{"compound": "Ta2CrC3", "space_group": "P-3m1", "system": "Nb substituting for Cr, 1 in 8", "method": "PBEsol+DMFT", "maximum PM-phase persistent d-shell moment [Bohr magnetons]": 1.587, "maximum equal-time d-shell moment [Bohr magnetons]": 2.382}
{"compound": "Na3VF6", "space_group": "P21/c", "method": "PBEsol+DMFT", "maximum PM-phase persistent d-shell moment [Bohr magnetons]": 1.963, "maximum equal-time d-shell moment [Bohr magnetons]": 2.081}
{"compound": "Ta₂WVS₈", "space_group": "#156", "system": "neutral S vacancy (site 1 of 8), 36-site supercell", "method": "PBEsol+DMFT", "maximum PM-phase persistent d-shell moment [Bohr magnetons]": 0.601, "maximum equal-time d-shell moment [Bohr magnetons]": 1.847}
{"compound": "Hf₂FeIr", "space_group": "#225", "system": "Mn at the Fe position, 1 in every 8 substituted", "method": "PBEsol+DMFT", "maximum PM-phase persistent d-shell moment [Bohr magnetons]": 1.324, "maximum equal-time d-shell moment [Bohr magnetons]": 1.991}
{"compound": "Ta₅TiC₅Si", "space_group": "#8", "system": "neutral C interstitial, 36-site supercell", "method": "PBEsol+DMFT", "maximum PM-phase persistent d-shell moment [Bohr magnetons]": 0.068, "maximum equal-time d-shell moment [Bohr magnetons]": 1.518}
{"compound": "LaNiO3", "space_group": "Imma", "method": "PBEsol+DMFT", "maximum PM-phase persistent d-shell moment [Bohr magnetons]": 0.570, "maximum equal-time d-shell moment [Bohr magnetons]": 1.355}
{"compound": "TaRh₂", "space_group": "#63", "system": "(001) surface, slab thickness = 5.8 Å", "method": "PBEsol+DMFT", "maximum PM-phase persistent d-shell moment [Bohr magnetons]": 0.085, "maximum equal-time d-shell moment [Bohr magnetons]": 1.261, "quasiparticle mass renormalization": 1.113}
{"compound": "MnAlGe", "space_group": "I4mm", "method": "PBEsol+DMFT", "maximum PM-phase persistent d-shell moment [Bohr magnetons]": 0.130, "maximum equal-time d-shell moment [Bohr magnetons]": 1.836}
{"compound": "VCrFe", "space_group": "P4/nmm", "system": "(100) surface, 5.7 Å film", "method": "PBEsol+DMFT", "maximum PM-phase persistent d-shell moment [Bohr magnetons]": 2.773, "maximum equal-time d-shell moment [Bohr magnetons]": 3.297}
{"compound": "Ni2H", "space_group": "P-3m1", "system": "neutral C interstitial, 27-atom cell", "method": "PBEsol+DMFT", "maximum PM-phase persistent d-shell moment [Bohr magnetons]": 0.159, "maximum equal-time d-shell moment [Bohr magnetons]": 1.020}
{"compound": "Fe₃Pt₆Mn₂Ni", "space_group": "#12", "method": "PBEsol+DMFT", "remark": "not the ground state", "maximum PM-phase persistent d-shell moment [Bohr magnetons]": 3.873, "maximum equal-time d-shell moment [Bohr magnetons]": 3.989}
{"compound": "Ti3GaN", "space_group": "R-3m", "method": "PBEsol+DMFT", "maximum PM-phase persistent d-shell moment [Bohr magnetons]": 0.227, "maximum equal-time d-shell moment [Bohr magnetons]": 1.603, "quasiparticle mass renormalization": 1.284}